Within PET-MAD-S 1.6 (machine-learned potential), Al4NP2As (Pmm2, #25) (uniaxial strain ε = +0.5% along [001]) is found to have a mean atomic volume of 18.0 Å^3/atom.
Within DFT-PBEsol, ordered Si0.25Ge0.75 (R3m, #160) ((0001) plane strained biaxially by +1.5%) (remark: without LO-TO splitting) is found to have a highest phonon wavenumber at q = 0 (without LO–TO splitting) of 389 cm-1.
Within HSE06+D3(BJ), 1T-TaSe2 (+2% strain along [1-100], no Poisson relaxation) is found to have a computed bandgap of 0.00 eV. As measured, unstrained TaSe2 (phase not stated) has a band gap of 0 eV (a metal, no gap).
Rh2PdAuNi4Ge4 (I4mm) (+1.6% biaxial strain in the (001) plane, other dimensions held) was studied in v2-sregTM, where its electronic density of states near the Fermi level (within about 0.4 eV) equals 0.344 states/eV per atom.
Within DFT-PBEsol, ordered Sn0.25Si0.75 (P-6m2, #187) (remark: without LO-TO splitting) is found to have a highest phonon wavenumber at q = 0 (without LO–TO splitting) of 461 cm-1.
Ti3Ta2N5 (P-6m2, #187) was studied in r2SCAN+D3(BJ)-ATM, where its electronic density of states near the Fermi level (within about 0.2 eV) equals 0.274 states/eV per atom, its near-E_F spin polarization equals -71.43 % and its maximum site-projected spin moment equals 0.578 Bohr magnetons.
Al6Zn2Co (P-62m, #189) was studied in DFT (LDA), where its electronic density of states near the Fermi level (within about 0.2 eV) equals 0.384 states/eV per atom.
PdYAs (P-6m2, #187) was studied in PET-OMat-S (machine-learned potential), where its C44 equals 37.76 GPa, its Poisson's ratio (Voigt–Reuss–Hill average) equals 0.319, its isotropic aggregate V_P equals 4.483 km/s, its shear sound speed (polycrystalline) equals 2.310 km/s and its elastic-constant Debye temperature T_D equals 281.7 K.
LaN (P63/mmc, #194) (in the YN lattice) was studied in DFT (LDA), where its computed bandgap equals 0.00 eV.
AlLaPAs (R3m, #160) was studied in r2SCAN+D3(BJ)-ATM, where its formation enthalpy equals -0.83 eV/atom.
Bi2S2Se (R-3m, #166) (uniaxial strain ε = +0.8% along [1-100]) was studied in r2SCAN+D3(BJ), where its lattice parameter c equals 28.32 Å, its mass per unit volume equals 6.862 g/cm³, its mean NN distance equals 2.799 Å, its d_min(S–first shell) equals 2.732 Å, its maximum first-shell bond length around sulfur equals 2.740 Å and its average Poisson strain equals -0.269 %.
Within DFT-HSE06, Zn2Ca2Sr (Cmmm, #65) is found to have an electronic density of states near the Fermi level (within about 0.2 eV) of 0.661 states/eV per atom.
Bi2Mg2RbK (P4mm, #99) was studied in DFT-r2SCAN, where its mean atomic volume equals 34.9 Å^3/atom.
BaCdAu2Zn (F222) was studied in BEEF-vdW, where its electronic density of states near the Fermi level (within about 0.2 eV) equals 0.421 states/eV per atom.
Ga3Au2Y (P6/mmm, #191) was studied in AM05, where its mean atomic volume equals 18.4 Å^3/atom.
HgSb2S4 (C2/m, #12) was studied in BEEF-vdW, where its formation enthalpy equals -0.27 eV/atom.